Calculated properties

Sc4Ca3O8 [R-3m, #166], (10-11) surface; r2SCAN meta-GGA; surface formation energy: 1.06 J/m²